V3Ta3CN2 [P3m1] by r²SCAN -> crystal density 11.22 g/cm3, mean nearest-neighbor separation 2.073 Å, a-axis length 3.000 Å, lattice constant c 13.97 Å, average distance from the V site to its 3 nearest neighbors 2.030 Å
mercury copper selenide (HgCuSe2) [P3m1] by r²SCAN -> crystal density 7.210 g/cm3, mean nearest-neighbor separation 2.459 Å, a-axis length 4.035 Å, lattice constant c 13.79 Å, average distance from the Cu site to its 4 nearest neighbors 2.410 Å
CaNi2InZn2 [P-3m1] by r²SCAN -> crystal density 6.397 g/cm3, mean nearest-neighbor separation 2.603 Å, a-axis length 4.214 Å, lattice constant c 6.804 Å, average distance from the In site to its 12 nearest neighbors 2.756 Å
strontium gold fluoride (SrAuF5) [P-1] by GGA-PBEsol -> crystal density 5.170 g/cm3, mean nearest-neighbor separation 2.034 Å, a-axis length 4.592 Å, cell parameter along the b axis 4.641 Å, lattice constant c 6.317 Å, average distance from the Sr site to its 6 nearest neighbors 2.481 Å
Mg6GeO8 [Fm-3m], under biaxial strain of -4.5% in the (001) plane by r²SCAN -> crystal density 4.163 g/cm3, mean nearest-neighbor separation 1.949 Å, minimum first-shell distance around O 1.876 Å, maximum first-shell O–neighbour separation r_max 2.166 Å, strain component in the direction normal to (001) 3.320 %
ordered AuGaSe1.5Te0.5 [C2] by HSE -> crystal density 7.146 g/cm3, mean nearest-neighbor separation 2.481 Å, a-axis length 12.76 Å, cell parameter along the b axis 6.023 Å, lattice constant c 6.127 Å, conventional unit-cell parameter β 117.6 deg
Li3Rh6Si2Ge [Immm] by r²SCAN -> crystal density 8.784 g/cm3, mean nearest-neighbor separation 2.490 Å, a-axis length 4.089 Å, cell parameter along the b axis 5.784 Å, lattice constant c 12.26 Å, average distance between Ge and its 8 nearest neighbours 2.528 Å
Hf5TiSn2 [I4/mmm] by r²SCAN -> crystal density 11.66 g/cm3, mean nearest-neighbor separation 3.095 Å, a-axis length 6.192 Å, lattice constant c 8.750 Å, average distance between Hf and its 12 nearest neighbours 3.095 Å
half-Heusler RuNbSb [F-43m], under biaxial strain of -1.2% in the (001) plane by r²SCAN -> crystal density 9.075 g/cm3, mean nearest-neighbor separation 2.658 Å, minimum first-shell distance around Ru 2.658 Å, maximum first-shell Ru–neighbour separation r_max 2.658 Å, strain component in the direction normal to (001) 1.167 %
MgMoAu2 intermetallic [P4/mmm] by r²SCAN -> crystal density 12.85 g/cm3, mean nearest-neighbor separation 2.857 Å, a-axis length 2.857 Å, lattice constant c 8.140 Å, average distance from the Au site to its 12 nearest neighbors 2.864 Å
AuAgBeGeO4 [I-4] by r²SCAN -> crystal density 7.865 g/cm3, mean nearest-neighbor separation 1.848 Å, a-axis length 4.943 Å, lattice constant c 7.785 Å, average distance between Ag and its 4 nearest neighbours 2.406 Å, average distance between Au and its 4 nearest neighbours 2.416 Å
PbAg2Se2 [P-3m1] by r²SCAN -> crystal density 7.829 g/cm3, mean nearest-neighbor separation 2.809 Å, a-axis length 4.401 Å, lattice constant c 7.346 Å, average distance from the Pb site to its 6 nearest neighbors 3.085 Å